Computed values

otherwise H-covered diamond(001)-2×1, reaction B(CH3)3(g) → B(CH3)2* + CH3* (dissociative adsorption) at the two atoms of one dimer (bare C and bare C), 1.01 nm² cell by r2SCAN+rVV10 (remark: this method missed its lab check on barriers) => E_a from the adsorbed state 0.62 eV, transition-state energy relative to the separated reactants 0.24 eV, reverse barrier 2.57 eV, overall reaction barrier, maximum energy rise from any state to a subsequent state 0.62 eV
aqueous SiF₃-OSi(OH)₃ + F⁻ reaction (Si–O cleavage, SiO₂ cluster model), no further explicit waters, etchant at 1 mol/L, associative path by LC-ωPBE-D3(BJ)/SMD//B3LYP-D4 (remark: this method missed its lab check; rough, as its top isn't a saddle; with so few waters the barrier may be far off) => Gibbs free energy barrier at 25 °C (largest rise from the reactants or any preceding minimum) 148.6 kJ/mol, log10 k (Eyring, per bond, k in s⁻¹, 25 °C, 1 M etchant) -13.2
OsAl in Pm-3m, solute Pd atoms, rich limits set by the pure elements or spontaneous vacancies, ignoring other compounds by r²SCAN (remark: this method missed its lab check; this route is in doubt) => activation energy for Os-vacancy-mediated diffusion at equilibrium under Os-rich conditions, referenced to the most stable site 4.30 eV, equilibrium E_a for Al-vacancy-assisted diffusion from the ground-state site, Os-rich 8.45 eV, equilibrium E_a for Os-vacancy-assisted diffusion from the ground-state site, Al-rich 3.42 eV, activation energy for Al-vacancy-mediated diffusion at equilibrium under Al-rich conditions, referenced to the most stable site 11.11 eV
rutile germania in P4₂/mnm, copper-for-germanium substitution (Cu_{Ge}), net spin 4 μB at charge +1 and 3 μB at charge 0 by HISS + one-dimensional multiphonon theory with HSE06 coupling (remark: such values missed their lab check badly, and real capture can be far faster) => hole-capture cross section of the 0 charge state at room temperature, direct multiphonon process 1.9e-15 cm²
c-boron phosphide, bismuth-for-boron substitution (Bi_{B}) by r2SCAN with HSE06 band edges (remark: an unsure finite-size correction) => ZPL position for electron capture by a center of charge +2 1.20 eV, relaxation energy for electron capture in charge state +2 0.08 eV, spectral width of the emission at room temperature (e⁻ capture, initial q = +2) 0.15 eV
pristine Ta(110), ordered monolayer of the phosphonic acid C6H6F9O3P (R-PO(OH)2 → RPO3H* + ½ H2, R = 1H,1H,2H,2H-perfluorohexyl), 3.72 molecules per nm², 2 per cell by BEEF-vdW on rev-vdW-DF2 geometries (remark: not checked against measurements) => reaction energy per molecule relative to the uncoated surface and gas-phase molecules (negative = favorable) -3.16 eV, work function of the unfunctionalized surface 5.01 eV
α-phase PdCl₂(110), reaction Pd* + Cl* + Hhfac(g) → Pd(hfac)* + HCl(g) at a top Pd atom (originally bonded to 4 Cl), 1.55 nm² cell by HSE06-D3(BJ)//r2SCAN+rVV10 (remark: not checked against measurements) => ligand uptake energy (negative = exothermic) 1.48 eV
amorphous Ga-Zn-O with Ga:Zn = 5:1, O atom (neighbours Ga at 1.82 Å (which has 4 O), Zn at 1.91 Å (4 O), Ga at 1.92 Å (5 O)), defect-free, quenched sample 4, 1 eV broadening, energy scale calibrated to ZnO's measured peak by LAK with a full core hole on r2SCAN geometries (remark: such values missed their lab check; a learned potential made the glass) => X-ray absorption onset E_onset at the O K edge (0.25 Mb criterion) 532.63 eV, centre of gravity of the oxygen K-edge X-ray absorption spectrum over 528–548 eV 539.13 eV, O K-edge XAS peak position (1st of 4 peaks) 535.1 eV, photon energy of O K-edge absorption peak 2 of 4 539.6 eV, O K-edge absorption peak energy (3rd of 4 peaks) 541.7 eV, photon energy of the 4th of 4 absorption maxima at the oxygen K edge 545.9 eV
α-cristobalite SiO2(101) with 4.9 single silanols per nm², gain peak (mostly the bend of OH bonded to Si) in the infrared difference spectrum (after less before, reacting groups only, field normal to the surface, 20 cm-1 line width) of the step O-SiMe3* + SiH2(NEt2)2 → O-SiH2(NEt2)* + SiMe3(NEt2) (earlier: SiMe3(NMe2) binds at O-H and loses NMe2 as HNMe2), 1.6 nm² cell by r2SCAN+rVV10 (remark: not checked against measurements; the product may have lower forms) => IR intensity gain per cell, expressed as a single line of equal peak height 48 km/mol
the reaction RhCl3* → RhCl2* + Cl* on Si-terminated MnP-type RhSi(011) (axes b < a < c) precovered with 12.6 Si per nm², 1.58 nm² cell by optB88-vdW//rev-vdW-DF2 (remark: the same calculation in rev-vdW-DF2 missed its lab check on clean surfaces' barriers; the surface itself rearranges; the layer rearranges into a higher form than its reference, and a lower one may exist; the search may have missed a lower arrangement of the layer; only an estimate, as no saddle converged) => transition-state energy referenced to the vapour-phase reactant -5.59 eV
OH-saturated 4H-SiC(0001), each outermost Si carrying one OH, ordered monolayer of the silanetriol C12H25F3O3Si (O-H* + R-Si(OH)3 → O-Si(OH)2R* + H2O, R = 12,12,12-trifluorododecyl), 4.07 molecules per nm², 1 per cell by rev-vdW-DF2 (remark: this kind of calculation missed its lab check; on the hexagonally stacked one of this polytype's two terraces; such tilts were far too large; the silanes aren't cross-linked) => chain tilt with respect to the substrate normal 43 °
amorphous InGaZnO₄ quenched at 270 K/ps, interstitial H (charge 0; as H on metal; nearest metals Zn at 1.8 Å, Ga at 2.3 Å, Zn at 2.4 Å, Ga at 2.5 Å and Ga at 3.3 Å) by HSE06 (remark: not checked against measurements; a learned potential made the glass; the structure isn't a minimum in HSE06) => ½[ε(q+1/q) − ε(q/q−1)], positive if this form is never stable, counting only the hydride at -1 1.92 eV